First-principles data

| Compound | Symmetry | Case | Theory | Result | experimental value |
|---|---|---|---|---|---|
| POCl₃ | Pmn2₁, No. 31 | under 3 GPa | rev-vdW-DF2 | strong-absorption onset (α = 10 μm⁻¹) 4.993 eV; 589 nm reflectivity 9.753 %; refractive index at 589 nm 1.908; 589 nm extinction coefficient 0.000; refractive index at 193 nm 2.318; 193 nm extinction coefficient 0.538 | - |
| Bi₄Ge₃O₁₂ | I4/mmm, No. 139 | +1.5% strain applied along the [110] axis | rev-vdW-DF2 | strong-absorption onset (α = 10 μm⁻¹) 3.513 eV; 589 nm reflectivity 22.31 %; refractive index at 589 nm 2.790; 589 nm extinction coefficient 0.040; refractive index at 193 nm 2.404; 193 nm extinction coefficient 1.956 | unstrained Bi4Ge3O12 (I-43d): refractive index 2.15 (mean index) |
| AlBiSe | Pnma, No. 62 | same cell size and shape as AlBiTe | r²SCAN | strong-absorption onset (α = 10 μm⁻¹) 1.942 eV; 589 nm reflectivity 32.67 %; refractive index at 589 nm 3.558; refractive index at 193 nm 1.386; 193 nm extinction coefficient 1.809 | - |
| montroydite (HgO) | Pnma, No. 62 | -1.6% strain applied along the [010] axis | rev-vdW-DF2 | strong-absorption onset (α = 10 μm⁻¹) 2.437 eV; 589 nm reflectivity 24.03 %; refractive index at 589 nm 2.898; 589 nm extinction coefficient 0.251; refractive index at 193 nm 2.023; 193 nm extinction coefficient 1.232 | unstrained HgO (montroydite, orthorhombic, Pnma): refractive index 2.5 (at 589 nm, single value) |
| Cs₆TaNbPo₈ | P4̄3m, No. 215 | - | HSE | strong-absorption onset (α = 10 μm⁻¹) 2.201 eV; 589 nm reflectivity 23.47 %; refractive index at 589 nm 2.848; 589 nm extinction coefficient 0.280; refractive index at 193 nm 1.498; 193 nm extinction coefficient 1.728 | - |
| In3Ga4AlP8 | Pm | - | GGA-PBEsol | strong-absorption onset (α = 10 μm⁻¹) 2.415 eV; 589 nm reflectivity 35.49 %; refractive index at 589 nm 3.933; 589 nm extinction coefficient 0.226; refractive index at 193 nm 1.234; 193 nm extinction coefficient 2.613 | - |
| SiC₂N₄ | Pn3̄m, No. 224 | +3.6% biaxial strain parallel to (111), zero out-of-plane strain | GGA-PBEsol | strong-absorption onset (α = 10 μm⁻¹) 4.194 eV; 589 nm reflectivity 8.029 %; refractive index at 589 nm 1.791; 589 nm extinction coefficient 0.000; refractive index at 193 nm 0.990; 193 nm extinction coefficient 1.071 | - |
| OII-HfO₂ | - | +2% strain applied along the [010] axis | QSGW | strong-absorption onset (α = 10 μm⁻¹) 7.338 eV; 589 nm reflectivity 13.38 %; refractive index at 589 nm 2.154; 589 nm extinction coefficient 0.000; refractive index at 193 nm 2.567; 193 nm extinction coefficient 0.004 | unstrained HfO2 (phase not stated): refractive index 1.95 (infrared) |
| CuAlS₂ | R3m, No. 160 | - | GGA-PBEsol | strong-absorption onset (α = 10 μm⁻¹) 2.687 eV; 589 nm reflectivity 28.83 %; refractive index at 589 nm 3.308; 589 nm extinction coefficient 0.180; refractive index at 193 nm 2.928; 193 nm extinction coefficient 2.086 | CuAlS2 (chalcopyrite, I-42d): refractive index 2.4 |
| Ca₂ScBiSn₂O₉ | Cmmm, No. 65 | - | GGA-PBEsol | strong-absorption onset (α = 10 μm⁻¹) 3.011 eV; 589 nm reflectivity 19.16 %; refractive index at 589 nm 2.557; 589 nm extinction coefficient 0.000; refractive index at 193 nm 2.073; 193 nm extinction coefficient 1.500 | - |
| PbN3Cl | P21/m | - | r²SCANh | strong-absorption onset (α = 10 μm⁻¹) 3.919 eV; 589 nm reflectivity 16.39 %; refractive index at 589 nm 2.360; 589 nm extinction coefficient 0.000; refractive index at 193 nm 2.123; 193 nm extinction coefficient 1.746 | - |
| Na2PbSiSe4 | I-42m | - | r²SCAN | strong-absorption onset (α = 10 μm⁻¹) 1.965 eV; refractive index at 589 nm 3.447; refractive index at 193 nm 1.586; 193 nm extinction coefficient 1.168 | - |
| Pb₂SnTiO₆ | P4/mmm, No. 123 | - | r²SCAN | strong-absorption onset (α = 10 μm⁻¹) 3.570 eV; 589 nm reflectivity 20.94 %; refractive index at 589 nm 2.687; 589 nm extinction coefficient 0.000; refractive index at 193 nm 2.596; 193 nm extinction coefficient 1.510 | - |
| KCN | Cc, No. 9 | under 1.5 GPa | GGA-PBEsol | strong-absorption onset (α = 10 μm⁻¹) 6.103 eV; 589 nm reflectivity 5.537 %; refractive index at 589 nm 1.615; 589 nm extinction coefficient 0.000; refractive index at 193 nm 2.067; 193 nm extinction coefficient 0.260 | KCN (Fm-3m) at ambient pressure: refractive index 1.41 (single crystal, at 589 nm, 298 K) |
| BeHg₂Te₃ | Cmc2₁, No. 36 | - | HSE | strong-absorption onset (α = 10 μm⁻¹) 2.307 eV; 589 nm reflectivity 32.92 %; refractive index at 589 nm 3.664; 589 nm extinction coefficient 0.308; refractive index at 193 nm 1.858; 193 nm extinction coefficient 2.401 | - |
| YLuH₂O₂S₂ | Pm, No. 6 | under biaxial strain of -1.2% in the (001) plane | DSH | strong-absorption onset (α = 10 μm⁻¹) 5.190 eV; 589 nm reflectivity 13.00 %; refractive index at 589 nm 2.128; 589 nm extinction coefficient 0.000; refractive index at 193 nm 2.721; 193 nm extinction coefficient 1.011 | - |
| MgTiSi2O7 | C2 | - | sX-LDA | strong-absorption onset (α = 10 μm⁻¹) 5.282 eV; 589 nm reflectivity 8.575 %; refractive index at 589 nm 1.828; 589 nm extinction coefficient 0.000; refractive index at 193 nm 1.863; 193 nm extinction coefficient 0.660 | - |
| CuNbO3 | P21/c | +1.6% biaxial strain in the (100) plane | GGA-PBEsol | strong-absorption onset (α = 10 μm⁻¹) 1.474 eV; refractive index at 589 nm 3.224; refractive index at 193 nm 1.905; 193 nm extinction coefficient 1.483 | - |
| SrCu₂GeS₄ | I4̄2m, No. 121 | - | GGA-PBEsol | strong-absorption onset (α = 10 μm⁻¹) 1.854 eV; 589 nm reflectivity 32.31 %; refractive index at 589 nm 3.412; 589 nm extinction coefficient 0.835; refractive index at 193 nm 2.288; 193 nm extinction coefficient 1.861 | - |
| Bi₂AsS₂ | C2/m, No. 12 | - | r²SCAN | strong-absorption onset (α = 10 μm⁻¹) 1.590 eV; 589 nm reflectivity 40.92 %; refractive index at 589 nm 4.380; 589 nm extinction coefficient 0.844; refractive index at 193 nm 0.944; 193 nm extinction coefficient 2.203 | - |
| Cs₂PdHgBr₆ | I4/mmm, No. 139 | - | GGA-PBEsol | strong-absorption onset (α = 10 μm⁻¹) 0.815 eV; refractive index at 589 nm 2.234; refractive index at 193 nm 2.100; 193 nm extinction coefficient 0.718 | - |
| Ca₃MgS₄ | Cmmm, No. 65 | - | GGA-PBEsol | strong-absorption onset (α = 10 μm⁻¹) 3.407 eV; 589 nm reflectivity 19.66 %; refractive index at 589 nm 2.593; 589 nm extinction coefficient 0.000; refractive index at 193 nm 2.376; 193 nm extinction coefficient 1.951 | - |
| TiSeS₄ | P2/m, No. 10 | - | r²SCAN0 | strong-absorption onset (α = 10 μm⁻¹) 1.970 eV; 589 nm reflectivity 49.56 %; refractive index at 589 nm 5.546; 589 nm extinction coefficient 1.061; refractive index at 193 nm 1.361; 193 nm extinction coefficient 2.922 | - |
| BaZrO₃ | I4/mcm, No. 140 | - | optPBE-vdW | strong-absorption onset (α = 10 μm⁻¹) 4.064 eV; 589 nm reflectivity 15.36 %; refractive index at 589 nm 2.289; 589 nm extinction coefficient 0.000; refractive index at 193 nm 1.770; 193 nm extinction coefficient 1.569 | - |